Relaxed structures from a DFT study of interstitial He at the Lomer edge dislocation in C (Fd-3m)

They can include metastable forms and reference structures, such as a clean host or a free molecule. Learned potentials proposed many of the starting structures, and made any amorphous part.

The defect in the dipole's cell (C560He), relaxed in r2SCAN:
561
Lattice="12.608 -12.6352 -1.2587 12.6073 12.6352 1.2585 0 0 10.0687" pbc="T T T"
C 12.605 -11.273 -0.001
C 13.979 -10.38 -0.001
C 11.469 -10.334 -0.001
C 12.908 -7.666 -0.001
C 15.445 -7.689 -0.001
C 7.975 -7.565 -0.001
C 10.436 -7.629 -0.001
C 11.686 -6.757 -0.001
C 14.189 -6.771 -0.001
C 16.751 -6.784 -0.001
C 6.722 -6.732 -0.001
C 9.223 -6.738 -0.001
C 5.481 -4.229 -0.001
C 7.963 -4.229 -0.001
C 10.398 -4.13 -0.001
C 12.865 -4.07 -0.001
C 15.41 -4.035 -0.002
C 18.014 -3.982 -0.003
C 20.645 -3.982 -0.003
C 6.722 -3.431 -0.001
C 4.309 -3.302 -0.001
C 9.134 -3.302 -0.001
C 11.557 -3.189 -0.001
C 14.062 -3.148 -0.001
C 16.644 -3.091 -0.002
C 22.015 -3.092 -0.002
C 19.33 -3.026 -0.004
C 5.922 -0.846 -0.001
C 7.522 -0.846 -0.001
C 0.98 -0.472 -0.001
C 3.494 -0.545 -0.001
C 9.95 -0.545 -0.001
C 12.463 -0.472 -0.001
C 14.996 -0.423 -0.001
C 23.663 -0.423 -0.001
C 17.596 -0.307 -0.008
C 21.063 -0.307 -0.008
C 12.465 -12.16 1.258
C 14.064 -9.485 1.258
C 11.559 -9.442 1.258
C 12.866 -8.562 1.258
C 15.411 -8.601 1.258
C 10.4 -8.499 1.258
C 6.722 -5.897 1.258
C 9.223 -5.891 1.258
C 11.686 -5.874 1.258
C 14.189 -5.863 1.258
C 16.751 -5.856 1.258
C 19.329 -5.853 1.258
C 5.468 -5.064 1.258
C 7.975 -5.064 1.258
C 10.435 -5 1.258
C 12.907 -4.966 1.258
C 15.444 -4.947 1.258
C 18.032 -4.912 1.258
C 6.722 -2.623 1.258
C 4.376 -2.436 1.258
C 9.067 -2.436 1.258
C 11.466 -2.297 1.258
C 13.973 -2.253 1.258
C 16.563 -2.187 1.258
C 19.33 -2.154 1.258
C 22.095 -2.187 1.258
C 5.636 -1.673 1.258
C 7.807 -1.673 1.258
C 3.314 -1.433 1.258
C 10.129 -1.433 1.258
C 12.602 -1.359 1.258
C 15.131 -1.309 1.258
C 23.527 -1.309 1.258
C 17.734 -1.204 1.258
C 20.925 -1.205 1.258
He 19.329 -0.229 1.258
C 5.166 1.189 1.258
C 8.277 1.189 1.258
C 2.532 1.311 1.258
C 10.911 1.311 1.258
C 13.446 1.363 1.258
C 15.92 1.437 1.258
C 22.738 1.437 1.258
C 18.243 1.684 1.258
C 20.416 1.684 1.258
C 6.721 2.074 1.258
C 3.974 2.185 1.258
C 9.469 2.185 1.258
C 12.072 2.256 1.258
C 14.582 2.301 1.258
C 16.982 2.443 1.258
C 21.677 2.443 1.258
C 19.329 2.632 1.258
C 5.426 4.903 1.258
C 8.017 4.903 1.258
C 10.606 4.946 1.258
C 13.143 4.969 1.258
C 15.615 5.006 1.258
C 18.075 5.07 1.258
C 6.721 5.844 1.258
C 9.3 5.851 1.257
C 11.862 5.864 1.258
C 14.365 5.878 1.258
C 16.828 5.897 1.258
C 15.652 8.505 1.258
C 10.641 8.6 1.257
C 13.186 8.565 1.258
C 14.493 9.446 1.258
C 11.989 9.487 1.258
C 12.606 -11.272 2.517
C 13.979 -10.38 2.516
C 11.469 -10.334 2.517
C 12.908 -7.666 2.517
C 15.445 -7.689 2.517
C 7.976 -7.564 2.517
C 10.436 -7.629 2.517
C 11.686 -6.757 2.517
C 14.189 -6.771 2.516
C 16.751 -6.784 2.517
C 6.722 -6.732 2.517
C 9.223 -6.738 2.517
C 5.481 -4.229 2.516
C 7.963 -4.229 2.516
C 10.398 -4.13 2.516
C 12.865 -4.07 2.517
C 15.41 -4.035 2.517
C 18.014 -3.982 2.519
C 20.645 -3.982 2.519
C 6.722 -3.431 2.516
C 4.309 -3.302 2.517
C 9.134 -3.302 2.516
C 11.557 -3.189 2.516
C 14.062 -3.148 2.517
C 16.644 -3.091 2.518
C 22.015 -3.091 2.518
C 19.329 -3.026 2.519
C 5.922 -0.846 2.517
C 7.522 -0.846 2.517
C 0.981 -0.472 2.517
C 3.494 -0.545 2.517
C 9.95 -0.545 2.516
C 12.463 -0.472 2.516
C 14.996 -0.423 2.517
C 23.663 -0.423 2.517
C 17.596 -0.307 2.523
C 21.063 -0.307 2.523
C 4.998 0.312 2.517
C 8.445 0.312 2.517
C 2.391 0.426 2.517
C 11.052 0.427 2.517
C 13.586 0.476 2.517
C 16.098 0.55 2.518
C 22.56 0.55 2.518
C 18.519 0.869 2.542
C 20.14 0.869 2.542
C 6.721 2.998 2.517
C 4.04 3.089 2.517
C 9.402 3.089 2.517
C 11.987 3.15 2.516
C 14.492 3.194 2.517
C 16.915 3.309 2.517
C 21.743 3.309 2.517
C 19.329 3.439 2.518
C 5.409 3.97 2.517
C 8.034 3.97 2.517
C 10.639 4.034 2.516
C 13.185 4.073 2.516
C 15.651 4.136 2.517
C 18.088 4.236 2.517
C 20.571 4.236 2.517
C 16.828 6.744 2.516
C 9.3 6.779 2.516
C 11.862 6.772 2.516
C 14.365 6.761 2.516
C 15.616 7.635 2.516
C 8.019 7.723 2.516
C 10.607 7.688 2.516
C 13.143 7.669 2.516
C 14.584 10.339 2.516
C 12.078 10.383 2.516
C 13.448 11.276 2.516
C 12.465 -12.16 3.775
C 14.064 -9.485 3.775
C 11.559 -9.441 3.775
C 12.867 -8.562 3.775
C 15.411 -8.601 3.775
C 10.401 -8.498 3.776
C 6.722 -5.897 3.775
C 9.223 -5.891 3.775
C 11.686 -5.874 3.775
C 14.189 -5.863 3.775
C 16.751 -5.856 3.776
C 19.329 -5.851 3.776
C 5.468 -5.064 3.775
C 7.975 -5.064 3.775
C 10.435 -5 3.775
C 12.908 -4.966 3.775
C 15.444 -4.947 3.776
C 18.032 -4.91 3.776
C 6.722 -2.623 3.775
C 4.376 -2.436 3.775
C 9.068 -2.436 3.775
C 11.468 -2.296 3.775
C 13.978 -2.253 3.775
C 16.58 -2.185 3.776
C 22.079 -2.185 3.776
C 19.33 -2.08 3.771
C 5.636 -1.673 3.775
C 7.807 -1.673 3.775
C 3.313 -1.432 3.775
C 10.13 -1.432 3.775
C 12.604 -1.359 3.775
C 15.138 -1.308 3.775
C 23.521 -1.308 3.775
C 17.769 -1.188 3.776
C 20.89 -1.188 3.776
C 5.166 1.189 3.775
C 8.277 1.189 3.775
C 2.532 1.311 3.775
C 10.911 1.311 3.775
C 13.445 1.363 3.775
C 15.919 1.439 3.776
C 22.74 1.439 3.776
C 18.238 1.687 3.784
C 20.42 1.687 3.784
C 6.721 2.074 3.775
C 3.974 2.185 3.775
C 9.469 2.185 3.775
C 12.072 2.256 3.775
C 14.582 2.301 3.776
C 16.979 2.446 3.779
C 21.679 2.446 3.779
C 19.329 2.634 3.78
C 5.426 4.903 3.775
C 8.017 4.903 3.775
C 10.606 4.946 3.775
C 13.143 4.969 3.775
C 15.615 5.006 3.775
C 18.075 5.071 3.775
C 6.721 5.844 3.775
C 9.3 5.851 3.775
C 11.862 5.864 3.775
C 14.365 5.879 3.775
C 16.827 5.898 3.775
C 15.652 8.505 3.775
C 10.641 8.6 3.776
C 13.186 8.566 3.775
C 14.493 9.446 3.775
C 11.989 9.487 3.775
C 12.605 -11.273 5.034
C 13.979 -10.38 5.034
C 11.469 -10.334 5.034
C 12.908 -7.665 5.034
C 15.445 -7.689 5.034
C 7.976 -7.563 5.034
C 10.437 -7.628 5.034
C 11.687 -6.756 5.034
C 14.189 -6.771 5.034
C 16.751 -6.783 5.034
C 6.722 -6.731 5.034
C 9.224 -6.737 5.034
C 5.481 -4.229 5.034
C 7.963 -4.229 5.034
C 10.399 -4.13 5.034
C 12.866 -4.069 5.034
C 15.411 -4.034 5.034
C 18.016 -3.973 5.033
C 20.643 -3.973 5.033
C 6.722 -3.431 5.034
C 4.309 -3.302 5.034
C 9.134 -3.302 5.034
C 11.558 -3.189 5.034
C 14.063 -3.148 5.034
C 16.648 -3.089 5.034
C 22.011 -3.089 5.034
C 19.329 -3 5.033
C 5.922 -0.846 5.034
C 7.522 -0.846 5.034
C 0.98 -0.472 5.034
C 3.493 -0.545 5.034
C 9.95 -0.545 5.034
C 12.464 -0.472 5.034
C 14.998 -0.423 5.034
C 23.661 -0.423 5.034
C 17.607 -0.31 5.034
C 21.052 -0.31 5.034
C 4.998 0.312 5.034
C 8.445 0.312 5.034
C 2.391 0.426 5.034
C 11.052 0.427 5.034
C 13.586 0.476 5.034
C 16.1 0.55 5.034
C 22.559 0.55 5.034
C 18.528 0.853 5.036
C 20.13 0.853 5.036
C 6.721 2.998 5.034
C 4.041 3.089 5.034
C 9.402 3.089 5.034
C 11.987 3.15 5.034
C 14.492 3.194 5.034
C 16.914 3.311 5.035
C 21.744 3.311 5.035
C 19.329 3.441 5.036
C 5.409 3.97 5.034
C 8.034 3.97 5.034
C 10.639 4.034 5.034
C 13.184 4.073 5.034
C 15.65 4.137 5.035
C 18.087 4.237 5.035
C 20.571 4.237 5.035
C 16.828 6.744 5.034
C 9.3 6.779 5.035
C 11.862 6.772 5.034
C 14.365 6.762 5.034
C 15.615 7.635 5.034
C 8.019 7.725 5.035
C 10.607 7.688 5.034
C 13.143 7.669 5.034
C 14.583 10.339 5.034
C 12.073 10.382 5.034
C 13.447 11.276 5.034
C 12.465 -12.16 6.292
C 14.064 -9.485 6.292
C 11.559 -9.441 6.292
C 12.866 -8.562 6.292
C 15.411 -8.602 6.292
C 10.401 -8.498 6.291
C 6.722 -5.897 6.292
C 9.223 -5.891 6.292
C 11.686 -5.873 6.292
C 14.189 -5.863 6.292
C 16.752 -5.854 6.292
C 19.329 -5.849 6.292
C 5.468 -5.064 6.292
C 7.975 -5.064 6.292
C 10.435 -5 6.292
C 12.908 -4.966 6.292
C 15.445 -4.946 6.292
C 18.034 -4.906 6.292
C 6.722 -2.623 6.292
C 4.375 -2.436 6.292
C 9.068 -2.436 6.292
C 11.468 -2.296 6.292
C 13.979 -2.253 6.292
C 16.582 -2.184 6.292
C 22.077 -2.184 6.292
C 19.33 -2.075 6.292
C 5.636 -1.673 6.292
C 7.808 -1.673 6.292
C 3.313 -1.432 6.292
C 10.13 -1.432 6.292
C 12.604 -1.359 6.292
C 15.139 -1.308 6.292
C 23.519 -1.308 6.292
C 17.774 -1.187 6.292
C 20.885 -1.187 6.292
C 5.166 1.189 6.292
C 8.277 1.189 6.292
C 2.532 1.311 6.292
C 10.911 1.311 6.292
C 13.446 1.363 6.292
C 15.92 1.437 6.292
C 22.739 1.437 6.292
C 18.243 1.679 6.292
C 20.416 1.679 6.292
C 6.721 2.074 6.292
C 3.974 2.185 6.292
C 9.469 2.185 6.292
C 12.072 2.256 6.292
C 14.582 2.301 6.292
C 16.982 2.443 6.292
C 21.677 2.442 6.292
C 19.329 2.63 6.292
C 5.426 4.904 6.293
C 8.017 4.904 6.293
C 10.606 4.946 6.293
C 13.143 4.97 6.292
C 15.614 5.007 6.292
C 18.075 5.072 6.292
C 6.721 5.846 6.293
C 9.299 5.852 6.293
C 11.862 5.864 6.292
C 14.364 5.879 6.292
C 16.827 5.898 6.292
C 15.652 8.505 6.292
C 10.64 8.602 6.293
C 13.185 8.566 6.292
C 14.493 9.446 6.292
C 11.987 9.487 6.292
C 17.607 -0.31 7.55
C 21.052 -0.31 7.55
C 18.528 0.853 7.548
C 20.13 0.853 7.548
C 16.914 3.311 7.549
C 21.744 3.311 7.549
C 19.329 3.441 7.549
C 15.65 4.137 7.55
C 18.087 4.237 7.549
C 20.571 4.237 7.549
C 12.606 -11.272 7.55
C 13.979 -10.38 7.551
C 11.469 -10.334 7.55
C 12.908 -7.666 7.551
C 15.445 -7.689 7.55
C 7.976 -7.564 7.55
C 10.436 -7.629 7.55
C 11.686 -6.757 7.551
C 14.189 -6.771 7.55
C 16.751 -6.784 7.55
C 6.722 -6.732 7.551
C 9.223 -6.738 7.551
C 5.481 -4.229 7.551
C 7.963 -4.229 7.551
C 10.399 -4.13 7.551
C 12.866 -4.069 7.551
C 15.411 -4.034 7.55
C 18.016 -3.973 7.551
C 20.643 -3.973 7.551
C 6.722 -3.431 7.551
C 4.309 -3.302 7.551
C 9.134 -3.302 7.551
C 11.558 -3.189 7.551
C 14.063 -3.148 7.551
C 16.648 -3.089 7.55
C 22.011 -3.089 7.55
C 19.329 -3 7.552
C 5.922 -0.846 7.551
C 7.522 -0.846 7.551
C 0.98 -0.472 7.551
C 3.493 -0.545 7.551
C 9.95 -0.545 7.551
C 12.464 -0.472 7.551
C 14.998 -0.423 7.55
C 23.661 -0.423 7.55
C 4.998 0.312 7.551
C 8.445 0.312 7.551
C 2.391 0.426 7.551
C 11.052 0.427 7.551
C 13.586 0.476 7.551
C 16.1 0.55 7.55
C 22.559 0.55 7.55
C 6.721 2.998 7.551
C 4.04 3.089 7.551
C 9.402 3.089 7.551
C 11.987 3.15 7.551
C 14.492 3.194 7.55
C 5.409 3.97 7.551
C 8.034 3.97 7.551
C 10.639 4.034 7.551
C 13.185 4.073 7.551
C 16.828 6.745 7.551
C 9.299 6.781 7.551
C 11.862 6.772 7.551
C 14.364 6.762 7.551
C 15.615 7.635 7.551
C 8.017 7.729 7.551
C 10.606 7.689 7.551
C 13.143 7.669 7.551
C 14.583 10.339 7.551
C 12.072 10.382 7.551
C 13.446 11.276 7.551
C 12.465 -12.16 8.809
C 14.064 -9.485 8.809
C 11.559 -9.442 8.809
C 12.866 -8.562 8.809
C 15.411 -8.601 8.809
C 10.4 -8.499 8.809
C 6.722 -5.897 8.809
C 9.223 -5.891 8.809
C 11.686 -5.874 8.809
C 14.189 -5.863 8.809
C 16.751 -5.856 8.808
C 19.329 -5.851 8.809
C 5.468 -5.064 8.809
C 7.975 -5.064 8.809
C 10.435 -5.001 8.809
C 12.907 -4.966 8.809
C 15.444 -4.947 8.809
C 18.032 -4.91 8.808
C 6.722 -2.623 8.809
C 4.376 -2.436 8.809
C 9.068 -2.436 8.809
C 11.468 -2.297 8.809
C 13.978 -2.253 8.809
C 16.58 -2.185 8.808
C 22.079 -2.185 8.808
C 19.33 -2.08 8.813
C 5.636 -1.673 8.809
C 7.807 -1.673 8.809
C 3.313 -1.432 8.809
C 10.13 -1.432 8.809
C 12.604 -1.359 8.809
C 15.138 -1.308 8.809
C 23.521 -1.308 8.809
C 17.769 -1.188 8.808
C 20.89 -1.188 8.809
C 5.166 1.189 8.809
C 8.277 1.189 8.809
C 2.532 1.311 8.809
C 10.911 1.311 8.809
C 13.445 1.363 8.809
C 15.919 1.439 8.808
C 22.74 1.439 8.808
C 18.238 1.687 8.8
C 20.42 1.687 8.801
C 6.721 2.074 8.809
C 3.974 2.185 8.809
C 9.469 2.185 8.809
C 12.072 2.256 8.809
C 14.582 2.301 8.809
C 16.979 2.446 8.805
C 21.679 2.446 8.805
C 19.329 2.634 8.804
C 5.426 4.904 8.809
C 8.017 4.904 8.809
C 10.606 4.946 8.809
C 13.143 4.969 8.809
C 15.615 5.006 8.809
C 18.075 5.071 8.809
C 6.721 5.846 8.809
C 9.3 5.852 8.809
C 11.862 5.864 8.809
C 14.365 5.878 8.809
C 16.827 5.898 8.809
C 15.652 8.505 8.809
C 10.64 8.602 8.809
C 13.185 8.566 8.809
C 14.493 9.446 8.809
C 11.987 9.487 8.809
C 18.519 0.869 10.042
C 20.14 0.869 10.042
C 4.998 0.312 10.068
C 8.445 0.312 10.068
C 2.391 0.426 10.068
C 11.052 0.426 10.068
C 13.586 0.476 10.068
C 16.098 0.55 10.066
C 22.56 0.55 10.066
C 6.721 2.998 10.068
C 4.04 3.089 10.068
C 9.402 3.089 10.068
C 11.987 3.15 10.068
C 14.492 3.194 10.068
C 16.915 3.309 10.067
C 21.743 3.309 10.067
C 19.329 3.439 10.066
C 5.409 3.97 10.068
C 8.034 3.97 10.068
C 10.639 4.034 10.068
C 13.185 4.073 10.068
C 15.651 4.136 10.068
C 18.088 4.236 10.067
C 20.571 4.236 10.067
C 16.828 6.744 10.068
C 9.3 6.779 10.067
C 11.862 6.772 10.068
C 14.365 6.761 10.068
C 15.616 7.635 10.068
C 8.019 7.725 10.067
C 10.607 7.688 10.067
C 13.143 7.669 10.068
C 14.583 10.339 10.068
C 12.073 10.382 10.068
C 13.446 11.276 10.068
